{"formula": "intermetallic SrCaPd₂Ga₂", "sg": "No. 164", "xc": "MACE-MPA-0 (machine-learned potential)", "elastic tensor component C44 [GPa]": 22.94, "Hill-averaged Poisson ratio": 0.321, "polycrystalline longitudinal elastic wave velocity v_l [km s⁻¹]": 3.567, "polycrystalline shear wave velocity [km s⁻¹]": 1.831, "elastic-constant Debye temperature T_D [K]": 214.1}
{"formula": "CuAg", "sg": "P-6m2", "xc": "EAM (force field)", "elastic tensor component C44 [GPa]": 30.30, "Hill-averaged Poisson ratio": 0.366, "polycrystalline longitudinal elastic wave velocity v_l [km s⁻¹]": 4.064, "polycrystalline shear wave velocity [km s⁻¹]": 1.866, "elastic-constant Debye temperature T_D [K]": 254.2}
{"formula": "CdBePH", "sg": "P3m1", "xc": "PET-OMAD-S (machine-learned potential)", "elastic tensor component C44 [GPa]": 15.27, "Hill-averaged Poisson ratio": 0.327, "polycrystalline longitudinal elastic wave velocity v_l [km s⁻¹]": 4.296, "polycrystalline shear wave velocity [km s⁻¹]": 2.177, "elastic-constant Debye temperature T_D [K]": 308.9}
{"formula": "lutetium gallium aluminum selenide (LuGaAl₂Se₆)", "sg": "No. 160", "xc": "MACE-MPA-0+D3(BJ) (machine-learned potential)", "elastic tensor component C44 [GPa]": 10.97, "Hill-averaged Poisson ratio": 0.308, "polycrystalline longitudinal elastic wave velocity v_l [km s⁻¹]": 3.532, "polycrystalline shear wave velocity [km s⁻¹]": 1.862, "elastic-constant Debye temperature T_D [K]": 214.8}
{"formula": "RbLiWO4", "sg": "I-4", "xc": "PET-OMAD-S (machine-learned potential)", "elastic tensor component C44 [GPa]": 7.94, "Hill-averaged Poisson ratio": 0.266, "polycrystalline longitudinal elastic wave velocity v_l [km s⁻¹]": 2.816, "polycrystalline shear wave velocity [km s⁻¹]": 1.589, "elastic-constant Debye temperature T_D [K]": 198.9}
{"formula": "intermetallic MgTiGa₆", "sg": "No. 123", "xc": "MACE-MPA-0 (machine-learned potential)", "elastic tensor component C44 [GPa]": 17.58, "Hill-averaged Poisson ratio": 0.375, "polycrystalline longitudinal elastic wave velocity v_l [km s⁻¹]": 4.062, "polycrystalline shear wave velocity [km s⁻¹]": 1.819, "elastic-constant Debye temperature T_D [K]": 237.7}
{"formula": "intermetallic HfAuCd₂", "sg": "No. 216", "xc": "vdW-DF3-opt2", "elastic tensor component C44 [GPa]": 60.32, "Hill-averaged Poisson ratio": 0.387}
{"formula": "intermetallic Ru₂CuAl₃", "sg": "No. 123", "xc": "PET-OMat-S (machine-learned potential)", "elastic tensor component C44 [GPa]": 93.50, "Hill-averaged Poisson ratio": 0.258, "polycrystalline longitudinal elastic wave velocity v_l [km s⁻¹]": 6.331, "polycrystalline shear wave velocity [km s⁻¹]": 3.616, "elastic-constant Debye temperature T_D [K]": 502.3}
{"formula": "Sr₄OSe₃", "sg": "No. 166", "xc": "SevenNet-l3i5 (machine-learned potential)", "elastic tensor component C44 [GPa]": 32.42, "Hill-averaged Poisson ratio": 0.314, "polycrystalline longitudinal elastic wave velocity v_l [km s⁻¹]": 4.005, "polycrystalline shear wave velocity [km s⁻¹]": 2.088, "elastic-constant Debye temperature T_D [K]": 230.5}
{"formula": "scandium ruthenium rhodium boride (ScRuRh₂B)", "sg": "No. 123", "xc": "MACE-MPA-0 (machine-learned potential)", "elastic tensor component C44 [GPa]": 79.15, "Hill-averaged Poisson ratio": 0.312, "polycrystalline longitudinal elastic wave velocity v_l [km s⁻¹]": 6.000, "polycrystalline shear wave velocity [km s⁻¹]": 3.139, "elastic-constant Debye temperature T_D [K]": 434.5}
{"formula": "Ta2CuCS2", "sg": "P3m1", "xc": "PET-OMAD-S (machine-learned potential)", "elastic tensor component C44 [GPa]": 25.05, "Hill-averaged Poisson ratio": 0.373, "polycrystalline longitudinal elastic wave velocity v_l [km s⁻¹]": 4.750, "polycrystalline shear wave velocity [km s⁻¹]": 2.138, "elastic-constant Debye temperature T_D [K]": 295.9}
{"formula": "potassium silver telluride (KAgTe)", "sg": "No. 187", "xc": "PET-OMAD-S (machine-learned potential)", "elastic tensor component C44 [GPa]": 7.84, "Hill-averaged Poisson ratio": 0.274, "polycrystalline longitudinal elastic wave velocity v_l [km s⁻¹]": 3.031, "polycrystalline shear wave velocity [km s⁻¹]": 1.690, "elastic-constant Debye temperature T_D [K]": 177.3}